crystal	symmetry	functional	mass per unit volume [g/cm³]	ΔE vs. competing phases [meV/atom]	cohesive energy per atom [eV per atom]
GdCr2SbO6	Pc	r²SCAN	6.98	104	5.51